Simulation summary

Compound, Case, Functional, Remark, "Eb(F) referenced to F interstitial 5.8 Å inside a-In₂O₃, bound > 0, EF = EV of a-In₂O₃ [eV]", "Binding energy relative to interstitial F 5.8 Å into amorphous In₂O₃, bound positive, midgap Fermi level of amorphous In₂O₃ [eV]"
"N replacing O, plus added F, near the interface of an amorphous HfO₂ layer on amorphous In₂O₃", at a depth of 5.5 Å in amorphous In₂O₃ from interface 1, HSE06, one site in one model; includes a wider rearrangement of the stack; an unsure charge correction; its depth differs with its charge; not checked against measurements, 0.98, 0.98